DFT results

compound & space group & functional & remark & result \\
\hline
Y$_8$IrCu$_2$ & C2/m, #12 & DFT (r2SCAN) & - & minimum Y–Cu interatomic distance 2.73 Å; minimum Y–Ir interatomic distance 2.89 Å \\
HAsO$_3$ & P2$_1$/c, #14 & r²SCAN+rVV10 & - & Bader volume averaged over H sites 1.7 Å^3; Bader volume averaged over As sites 7.0 Å^3; Bader volume averaged over O sites 15.9 Å^3 \\
Cu$_2$CoSiO$_5$ & C2/m, #12 & r²SCAN+U & - & average on-site plus induced spin moment μ$_s$ per Co 3 μB \\
MgRhAsO$_6$ & P$\bar{3}$1c, #163 & r²SCAN + spin-orbit coupling & - & orbital moment μ$_L$ of Rh for spins parallel to the c axis 0.030 μB; orbital moment μ$_L$ of O for spins parallel to the c axis 0.003 μB; Rh orbital magnetic moment (spin quantization axis along [1 $\bar{1}$ 0]) 0.060 μB; O orbital magnetic moment (spin quantization axis along [1 $\bar{1}$ 0]) 0.004 μB \\
La2MnCo3 & Cmcm & DFT (r2SCAN) & - & Co–Co nearest-neighbor distance 2.39 Å; minimum Mn–Co interatomic distance 2.57 Å; minimum La–Co interatomic distance 2.99 Å \\
Sr$_3$PtGa$_3$Ge$_2$ & P$\bar{6}$2m, #189 & DFT (r2SCAN) & - & unscreened free-electron (Drude) plasma energy 2.96 eV; lowest bare plasma energy over all polarisations 2.31 eV; ħω of the lowest plasmon 13.10 eV; Q$_{LSP}$ (−ε′/ε″) at 633 nm 0.08; solar absorptance of an opaque sample 45 %; visible light transmission (VLT) through a 10 nm film 22 % \\
La$_3$PtNTe & P2$_1$/m, #11 & r²SCAN+rVV10 & - & volume-normalized absorption cross section of a small nanosphere in water (400–700 nm) 9.1 μm²/μm³; volume-normalized absorption cross section of a small nanosphere in water (700–1350 nm) 12 μm²/μm³ \\
CsCrH$_2$F$_6$ & C2/c, #15 & r²SCAN+U+rVV10 & - & calculated minimum direct band gap 3.53 eV \\
AuSn$_2$As$_3$ & Cc, #9 & r²SCAN+rVV10 & - & average Bader charge of Au -0.28 e; average Bader charge of Sn 0.76 e; average Bader charge of As -0.42 e \\
CaNi$_5$Cu$_7$ & Imm2, #44 & DFT (r2SCAN) & - & cell volume per atom 12 Å³/atom \\
Mg$_2$HfFe$_9$ & R$\bar{3}$m, #166 & DFT (r2SCAN) & - & Hf NQCC (absolute value) 1893 MHz; highest zero-field quadrupole resonance frequency of the Hf nuclei 406 MHz \\
SiCl$_2$ & C2/c, #15 & r²SCAN+rVV10 & - & minimum Si–Cl interatomic distance 2.04 Å \\
BaAu$_9$In$_2$ & R$\bar{3}$m, #166 & DFT (r2SCAN) & - & calculated band gap including spin-orbit coupling 0.00 eV \\
Y2IrSi2 & P4/mbm & DFT (r2SCAN) & - & optical reflectivity R at 450 nm 47 %; optical reflectivity R at 550 nm 42 %; optical reflectivity R at 633 nm 42 %; optical reflectivity R at 650 nm 42 % \\
ScCo$_5$Zn$_7$ & Imm2, #44 & r²SCAN + spin-orbit coupling & - & magnetic polarization J (spin only) 0.50 T \\
TaNi$_{12}$In$_3$ & P4/mmm, #123 & DFT (r2SCAN) & - & spontaneous magnetization 0.099 T; electron spin polarisation at ε$_F$ -59 % \\
LaCoSn$_2$Bi & P4/mmm, #123 & r²SCAN+rVV10 & - & optical reflectivity R at 450 nm 58 %; optical reflectivity R at 550 nm 61 %; optical reflectivity R at 633 nm 59 %; optical reflectivity R at 650 nm 58 % \\
CuMgP$_2$O$_7$ & C2, #5 & r²SCAN+U & - & net spin moment 0.0 Bohr magnetons per atom \\
NbVCo$_2$Sn$_2$ & Pm, #6 & r²SCAN shifted to the HSE06 gap & - & calculated onset energy in excess of the band gap E$_g$ 0.41 eV; absorption threshold for vertical transitions at α = 10 μm⁻¹ 1.87 eV; 589 nm absorption coefficient due to k-conserving transitions 73 per μm; limiting efficiency of a 0.5-micrometre-thick solar cell based on the direct absorption spectrum 21.5 % \\
Mg$_3$Hf$_2$Ni$_2$ & Cmmm, #65 & DFT (r2SCAN) & - & EFG tensor eigenvalue V$_{zz}$ for Hf 14.4 ×10²¹ V/m²; Hf-site field-gradient asymmetry parameter 0.20; Hf NQCC (absolute value) 1173 MHz; highest zero-field quadrupole resonance frequency of the Hf nuclei 250 MHz; EFG tensor eigenvalue V$_{zz}$ for Ni 5.32 ×10²¹ V/m²; Ni-site field-gradient asymmetry parameter 0.03 \\
Mg$_2$Au$_8$Sb & C2/m, #12 & DFT (r2SCAN) & - & ω$_p$ 5.36 eV; √⟨v_F²⟩ 8.23 ×10⁵ m/s; ρλ 15.0 ×10⁻¹⁶ Ω m²; lowest Drude plasma frequency 5.13 eV; plasma frequency along the direction where it is highest 5.54 eV; ρ$_{0λ}$ along the best axis 14.5 ×10⁻¹⁶ Ω m² \\
Pb$_2$MnSnCl$_8$ & P2/m, #10 & r²SCAN+U+rVV10 & - & net spin moment 0.0 Bohr magnetons per atom \\
PdZn$_2$Al & P6$_3$/mmc, #194 & DFT (r2SCAN) & - & hyperbolic bandwidth 0.00 eV; average interband contribution to Im(ε) in the 800–2500 nm range 13 \\
FrUSbO6 & Imma & DFT (r2SCAN) & - & E$_{hull}$ 0.0 meV atom⁻¹; crystallographic density D$_x$ 7.18 g/cm3; SOC-corrected formation energy -2.501 eV/atom \\
La2RuAuC & P4/mmm & DFT (r2SCAN) & - & cell volume per atom 22 Å³/atom \\
MgHf$_3$N & Cmcm, #63 & DFT (r2SCAN) & metallic, and in good metals electrons carry most of the heat & bulk/shear modulus ratio 1.57; longitudinal sound velocity v$_L$ 4.60 km/s; shear-wave speed c$_s$ 2.70 km/s; Debye-averaged speed of sound 3.00 km/s; Θ$_D$ 342 K; minimum lattice thermal conductivity 0.82 W/m-K \\
TiTaCrRu & P4mm, #99 & DFT (r2SCAN) & - & unscreened free-electron (Drude) plasma energy 4.92 eV; lowest bare plasma energy over all polarisations 4.42 eV; ħω of the lowest plasmon 15.92 eV; solar absorptance of an opaque sample 44 %; visible light transmission (VLT) through a 10 nm film 15 %; hyperbolic bandwidth 0.00 eV \\
GdPd$_2$Al$_3$ & P6/mmm, #191 & DFT (r2SCAN) & - & reflection dip wavelength λ$_{dip}$ 490 nm; dip reflectivity R$_{dip}$ 36 % \\
Fr$_2$HgH$_4$ & Pnma, #62 & DFT (r2SCAN) & - & formation enthalpy -0.2 eV/atom \\
CaGeSe$_2$ & Pmc2$_1$, #26 & hybrid DFT (HSE06) & - & calculated minimum direct band gap 0.98 eV; calculated band gap including spin-orbit coupling 0.91 eV \\
Y2PdIn & P4/mmm & DFT (r2SCAN) & - & n(In 5p) per atom summed over filled states 2.3; In 5p-band center vs. E$_F$ (occupied states) -2.06 eV \\
C$_9$H$_7$BN$_{10}$ & P$\bar{1}$, #2 & r²SCAN + spin-orbit coupling & - & valence-band spin splitting 0.00 meV; valence-band linear Rashba/Dresselhaus spin-splitting coefficient 0.00 eV Å; energy separation of the spin-split conduction bands 0.00 meV; k-linear conduction-band spin-splitting coefficient 0.00 eV Å \\